Calculated properties

Formula	Space group	Functional	Reflectance at a wavelength of 450 nm [%]	Reflectance at a wavelength of 550 nm [%]	Reflectance at a wavelength of 633 nm [%]	Reflectance at a wavelength of 650 nm [%]
tetragonal Co3Ni	No. 123	DFT (r2SCAN)	61	61	66	67
cubic MnCoRhAl	No. 216	DFT (r2SCAN)	52	55	55	54
YFe4Ga	F-43m	DFT (r2SCAN)	51	58	52	51
PaCo5P2	Immm	DFT (r2SCAN)	54	60	59	59
tetragonal Y2FeNiC	No. 123	DFT (r2SCAN)	43	49	48	48
orthorhombic Ti5Rh2In4	No. 55	DFT (r2SCAN)	50	53	55	55
orthorhombic Dy7Ir2Te2	No. 44	DFT (r2SCAN)	36	40	45	46
tetragonal ZrAsP	No. 129	DFT (r2SCAN)	52	57	54	53